{"formula": "ThB2O5", "sg": "P21/c", "xc": "PBE0", "magnetic moment [μ_B/atom]": 0.00}
{"formula": "monoclinic AgSbO3", "sg": "No. 12", "xc": "SCAN", "magnetic moment [μ_B/atom]": 0.00}
{"formula": "triclinic Ti6V8O20(BO4)(PO4)", "sg": "No. 1", "xc": "r²SCAN+U", "magnetic moment [μ_B/atom]": 0.00}
{"formula": "hexagonal Mn3MoN4", "sg": "No. 194", "xc": "r²SCAN", "magnetic moment [μ_B/atom]": 0.00}
{"formula": "tetragonal CaRh2Ga2", "sg": "No. 139", "xc": "r²SCAN", "magnetic moment [μ_B/atom]": 0.00}
{"formula": "monoclinic LiCuZn4Al2O8", "sg": "No. 6", "xc": "r²SCAN", "magnetic moment [μ_B/atom]": 0.00}
{"formula": "Li4ZnN2", "sg": "R-3m", "xc": "r²SCAN", "magnetic moment [μ_B/atom]": 0.00}
{"formula": "monoclinic Lu5MgHf2N8", "sg": "No. 12", "xc": "OFR2", "magnetic moment [μ_B/atom]": 0.00}
{"formula": "rhombohedral LuAc2AlO6", "sg": "No. 148", "xc": "r²SCAN", "magnetic moment [μ_B/atom]": 0.00}
{"formula": "BiSb4Te2", "sg": "C2/m", "xc": "r²SCAN+D4", "magnetic moment [μ_B/atom]": 0.00}
{"formula": "orthorhombic BeAl2SiN4", "sg": "No. 20", "xc": "r²SCAN", "magnetic moment [μ_B/atom]": 0.00}
{"formula": "rhombohedral DyInS2", "sg": "No. 166", "xc": "r²SCAN+rVV10", "remark": "4f moments left out", "magnetic moment [μ_B/atom]": 0.00}
{"formula": "rhombohedral KDyS2", "sg": "No. 166", "xc": "HSE06", "remark": "4f moments left out", "magnetic moment [μ_B/atom]": 0.00}
{"formula": "hexagonal TaW3C4", "sg": "No. 194", "xc": "r²SCAN", "magnetic moment [μ_B/atom]": 0.00}
{"formula": "orthorhombic Ba3Pu2O7", "sg": "No. 36", "xc": "r²SCAN+rVV10", "magnetic moment [μ_B/atom]": 0.00}
{"formula": "monoclinic Li59RhNb12O60", "sg": "No. 10", "xc": "r²SCAN", "magnetic moment [μ_B/atom]": 0.00}
{"formula": "monoclinic Al2SiO5", "sg": "No. 15", "xc": "r²SCAN+rVV10", "magnetic moment [μ_B/atom]": 0.00}
{"formula": "triclinic NiGa16TiSn6O40", "sg": "No. 1", "xc": "r²SCANh", "magnetic moment [μ_B/atom]": 0.00}
{"formula": "Ti6TaPd9", "sg": "Pmma", "xc": "r²SCAN", "remark": "the magnetic order is undecided", "magnetic moment [μ_B/atom]": 0.25}
{"formula": "tetragonal Hf3N4", "sg": "No. 139", "xc": "r²SCAN", "magnetic moment [μ_B/atom]": 0.00}
{"formula": "tetragonal CdInF3", "sg": "No. 129", "xc": "r²SCAN+rVV10", "magnetic moment [μ_B/atom]": 0.00}
{"formula": "trigonal AuAl2Te4", "sg": "No. 164", "xc": "r²SCAN+rVV10", "magnetic moment [μ_B/atom]": 0.00}
{"formula": "rhombohedral Ag8ZnAl7O16", "sg": "No. 166", "xc": "r²SCAN", "magnetic moment [μ_B/atom]": 0.03}
{"formula": "orthorhombic Ru4GaAl4Ge", "sg": "No. 25", "xc": "r²SCAN", "magnetic moment [μ_B/atom]": 0.00}
{"formula": "triclinic NiCd7Si8As12P4", "sg": "No. 1", "xc": "B3LYP", "magnetic moment [μ_B/atom]": 0.00}
{"formula": "trigonal TlInW2O8", "sg": "No. 164", "xc": "r²SCAN+rVV10", "magnetic moment [μ_B/atom]": 0.00}
{"formula": "rhombohedral BaBON", "sg": "No. 167", "xc": "HSE06", "magnetic moment [μ_B/atom]": 0.00}
{"formula": "trigonal CaPtTeO6", "sg": "No. 149", "xc": "r²SCAN+rVV10", "magnetic moment [μ_B/atom]": 0.00}
{"formula": "hexagonal ScMo3N6", "sg": "No. 193", "xc": "r²SCAN", "magnetic moment [μ_B/atom]": 0.00}
{"formula": "D022 VNi3", "sg": "No. 139", "xc": "r²SCAN", "magnetic moment [μ_B/atom]": 0.00}
{"formula": "tetragonal Ti20Mo4N23", "sg": "No. 123", "xc": "r²SCAN", "magnetic moment [μ_B/atom]": 0.00}
{"formula": "trigonal Si4O7Te", "sg": "No. 147", "xc": "r²SCAN", "magnetic moment [μ_B/atom]": 0.00}